DFT results

crystal, symmetry, case, functional, ionization potential (IP) [eV]
Sr2CaF6, P-3m1, "(11-20) surface, 7.9 Å film", PBE+D4, 6.55
rhombohedral Al2SeS, "R3m, no. 160", "two-dimensional structure, 2 monolayers", PBEsol+D3, 5.72